First-principles data

compound & space group & case & method & result \\
\hline
ZrCo$_{2}$Si$_{2}$ & I4/mmm, No. 139 & (100) facet, 5.6 Å film & revPBE & E$_{surf}$ 2.53 J m-2 \\
NbTaY$_{2}$O$_{8}$ & P2, No. 3 & neutral O vacancy defect (site 2 of 4), 24-atom cell & PBE & maximum host-atom displacement 0.230 angstrom \\
Y3InAl4O12 & R3 & - & PBEsol & crystallographic density D$_{x}$ 5.090 g cm⁻³; average nearest-neighbor distance 1.989 angstrom; unit-cell edge length a 5.302 angstrom; unit cell dimension c 27.39 angstrom; average distance between In and its 6 nearest neighbours 2.199 angstrom; average distance between Y and its 6 nearest neighbours 2.255 angstrom \\
Sn$_{2}$CdMnCu$_{4}$S$_{8}$ & Amm2, No. 38 & - & PET-OMat-S (machine-learned potential) & Hill-averaged shear modulus G$_{H}$ 24.06 GPa; Hill Young's modulus E$_{H}$ 64.18 GPa; frequency of the highest optical mode at Γ in the computed cell 337.6 cm-1; mixing energy relative to Cu$_{2}$MnSnS$_{4}$ and Cu$_{2}$CdSnS$_{4}$ in the I$\bar{4}$2m structure 1.964 meV/atom; Hill-averaged Poisson ratio 0.334; longitudinal sound velocity v$_{l}$ (polycrystalline) 4.633 km s⁻¹ \\
GeSiO4 & Pmmm & Fe substituting for Ge (site 1 of 2), 25% Fe & r²SCAN & total magnetic moment per cell 2 μ_B; largest local spin magnetic moment μ$_{spin}$ 1.683 μ_B \\
MoW$_{2}$Ta & C2/c, No. 15 & (001) facet, 6.8 Å film & WC & work function Φ 4.54 eV \\
W$_{2}$Se$_{3}$Te & P$\bar{3}$m1, No. 164 & neutral Te vacancy defect, 36-atom cell & rVV10 & theoretical widest DOS gap near the Fermi level E$_{F}$ 0.331 eV; theoretical HOMO-LUMO gap 0.331 eV \\
beta-Sn3N4 & P63/m & (0001) surface, 6.9 Å film & PBEsol & E$_{surf}$ 1.38 J m-2 \\